Compound  Space group  System  Method  Remark  Result
Bi$_2$K  Fd$\bar{3}$m  biaxially strained by +1.2% in the (001) plane  PBE+D3(BJ)  doubtful: the k-mesh, or the interpolation on it, may be too coarse  cell volume per atom 35.4 Å³/atom
GeSi$_2$Sn  Pm  +4.5% biaxial strain in (010), no Poisson relaxation  DFT (r2SCAN)  -  E$_{strain}$ 48.62 meV atom⁻¹; average in-plane stress (tensile positive) 6.410 GPa